First-principles data

When ordered Ta0.5Nb0.5Ni (No. 74) is calculated with vdW-DF2, the volume is 15.5 Å³/atom.
We ran DFT (r2SCAN) on Ag4In4Se5S3 (P1) and found that its volume is 26.7 Å³/atom.
We ran MACE-MPA-0 (machine-learned potential) on the Nb-Ru-Rh-Al compound NbRu2RhAl2 (No. 99) and found that its volume is 14.5 Å³/atom.
When Ti3Se3S2Te (No. 8) is calculated with rev-vdW-DF2, the volume is 21.7 Å³/atom.
We ran DFT (r2SCAN) on the Sr-Bi compound Sr3Bi2 (No. 164) and found that its volume is 40.9 Å³/atom.
We ran DFT (r2SCAN) on MgY4Te5 (magnesium yttrium telluride) (No. 87) and found that its volume is 28.8 Å³/atom.
When Zr2TaGe6 (C222) is calculated with PET-MAD-S 1.6 (machine-learned potential), the volume is 17.5 Å³/atom.
When the Ti-V-W compound Ti2V2W3 (No. 166) is calculated with DFT-PBEsol, the volume is 14.9 Å³/atom.